At the PBEsol level, Th4AsP3Te4 (I-42m, tetragonal) (remark: doubtful: the cell and its end members may not have kept one structure) shows an energy of mixing from ThAsTe and ThPTe in the P4/nmm structure of 3.021 meV/atom.